r2SCAN meta-GGA run on Mg3Y3AgZn2(10-10) [P-62m], film thickness 6.5 Å finished: specific surface energy = 1.30 J/m²
DFT (PBEsol) run on WB2 [R-3m], Ti substituting for W, 25% Ti finished: DOS near E_F (about ±0.4 eV) = 0.258 states/eV per atom
HSE06 hybrid DFT run on WMo3S4Te4 [Cm], neutral sulfur vacancy (site 2 of 4), supercell size: 24 atoms, reference: pure elements (remark: doubtful: it includes the strain energy of another functional's geometry) finished: formation energy E_f = 3.43 eV
r2SCAN+SOC run on SnGeO4 [Pmmm], Bi substituting for Sn (site 2 of 2), 1 in 6 finished: substitution energy E_sub = 4.55 eV
r2SCAN meta-GGA run on Ti2Ni2Cu2InAl [P-4m2], neutral titanium vacancy (14-fold site), calculated in a cell of 32 atoms finished: DOS near E_F (about ±0.4 eV) = 0.527 states/eV per atom
r2SCAN+rVV10 run on molybdenum tetrabromide [C2/m] finished: formation energy per atom = -0.89 eV atom⁻¹ [experimental value: MoBr4 (phase not stated): formation enthalpy = -76.8 kcal/mol (298 K)]
DFT (PBEsol) run on KCuHfS3 [Cmcm], neutral Cu vacancy, 36-atom cell, from the pure elements finished: formation energy E_f = 1.22 eV
DFT (PBEsol) run on Fe7Co [I4/mmm] finished: DOS near E_F (about ±0.2 eV) = 0.876 states/eV per atom, electron spin polarization in an energy window around E_F = 33.70 %, VRH shear modulus G = 100.3 GPa, aggregate Young's modulus Y (VRH) = 258.8 GPa, C11 = 351.5 GPa, C12 = 109.8 GPa
HSEsol run on Ca3Ga4Al2 [C2/m], (010) surface, 8.8 Å film finished: DOS near E_F (about ±0.2 eV) = 0.454 states/eV per atom
DFT (PBEsol) run on AuIn, (001) film, about 13 Å thick, with Pd for the outermost In finished: workfunction = 4.76 eV
HSE06 hybrid DFT run on RbInBr2 [C2/c] (remark: doubtful: it relaxed to a cell whose proportions differ from the given one's by over 8%) finished: average volume per atom = 40.7 A^3/atom
r2SCAN meta-GGA run on CaYAgTe3 [Cmcm] finished: calculated density = 5.731 g/cc, average nearest-neighbor distance = 2.909 Å, lattice parameter along the a axis = 4.331 Å, cell length b = 14.50 Å, length of lattice vector c = 11.43 Å, mean separation ⟨d⟩ between yttrium and its 10 closest neighbors = 3.319 Å